First-principles data

At the PBE level, Cd2AsCl [#166] (at a pressure of 6 GPa) shows a ΔV/V of -10.42 %.
At the PBE level, La2RuVO6 [#123] (at a pressure of 7.5 GPa) shows a ΔV/V of -3.687 %.
At the PBEsol level, MnFe2Al [I4/mmm] (at 6 GPa) shows a ΔV/V of -2.463 %.
At the rev-vdW-DF2 level, ZnSnS2 [#187] (at a pressure of 0.5 GPa) shows a ΔV/V of -2.704 %.
At the PBE+D3(BJ) level, ordered W0.5Mo0.5S2 [#187] (at a pressure of 2 GPa) shows a ΔV/V of -3.270 %.
According to PBEsol, CaFe2HfO6 [#155] (at a pressure of 1.5 GPa) has a ΔV/V of -0.894 %.
At the PBEsol level, Mg2CdFeO4 [#123] (at a pressure of 2.5 GPa) shows a ΔV/V of -2.260 %.
According to PBE, RuCoNiSi6 [#156] (at a pressure of 10 GPa) has a ΔV/V of -5.407 %.
According to r2SCAN, Ti9Nb [#187] (at a pressure of 20 GPa) has a ΔV/V of -12.19 %.
According to PBE, HgSiSb2 [#160] (at a pressure of 3 GPa) has a ΔV/V of -6.052 %.
At the PBEsol level, t-ZrO2 (at a pressure of 3 GPa) shows a ΔV/V of -1.537 %.
At the PBEsol level, CdGeAs4P2 [P-6m2] (at 6 GPa) shows a ΔV/V of -6.257 %.
At the PBEsol level, ordered Hf0.5Zr0.5Se2 [#119] (at a pressure of 4.5 GPa) shows a ΔV/V of -9.075 %.
At the PBEsol level, Ti2CoAl3 [#99] (at a pressure of 5 GPa) shows a ΔV/V of -3.563 %.
At the PBEsol level, RbPbI2Br [#123] (at a pressure of 3 GPa) shows a ΔV/V of -11.44 %.
According to PBE, Na2MgC2O6 [R-3] (at 7.5 GPa) has a ΔV/V of -8.923 %.